First-principles data

When the AlAs5Ga2In2 (100) surface in I-4m2, No. 119 (8.2 Å film) is calculated with r2SCAN, the ionization potential is 5.2 eV.